interstitial O in amorphous In-Ga oxide (In:Ga = 3:1), mean over sites; HSE06 (relaxed in HSE06) (remark: a learned potential made the glass; not checked against measurements; it may sooner change its charge at most sites; a lower hop is often missed); lowest single-hop barrier (charge 0, the O-O bond passes to another pair of O) 1.46 eV
interstitial molecular O2 in amorphous indium gallium oxide (In:Ga = 1:5), mean over near-void sites; DD-PBE0 (remark: a learned potential made the glass; not checked against measurements; only 4 of 8 sites gave a value; it may sooner change its charge at most sites; a lower hop is often missed; one hop doesn't show how mobile it is; the sites that gave a value needn't be typical); lowest single-hop diffusion barrier for O2 (q = 0) 2.08 eV
interstitial H in non-crystalline In-Sc oxide of metal ratio In:Sc = 5:1, per-site values, averaged; DD-PBE0 (remark: a learned potential made the glass; not checked against measurements; in r2SCAN it would probably ionise first at some sites); minimum one-step diffusion barrier for H hopping between metal neighbors in the -1 charge state 0.79 eV
interstitial N2 molecule in 5:1:3 amorphous In-Ga-Zn oxide (ratio In:Ga:Zn), mean over near-void sites; DFT (r2SCAN) (remark: a learned potential made the glass; not checked against measurements; a lower hop is often missed; one hop doesn't show how mobile it is); lowest single-hop diffusion barrier for N2 (q = 0) 1.40 eV